[transition-state theory on rev-vdW-DF2//r2SCAN+rVV10] a-SiO2 with 4.1 OH/nm², reaction O-H* + O-POCl2* → (O)2POCl* + HCl (later ligand exchange; following O-H* + POCl3 → O-POCl2* + HCl; the grafted P is bonded to one O of the surface), 1.45 nm² slab cell (remark: r2SCAN+rVV10 missed its lab check on barriers; one patch of a glass that a learned potential made): log10 of the rate coefficient for crossing the barrier, in s⁻¹, at 100 °C = -11.5, log10 of the rate coefficient for crossing the barrier, in s⁻¹, at 200 °C = -6.6, log10 of the rate coefficient for crossing the barrier, in s⁻¹, at 300 °C = -3.4, log10 of the rate coefficient for crossing the barrier, in s⁻¹, at 400 °C = -1.2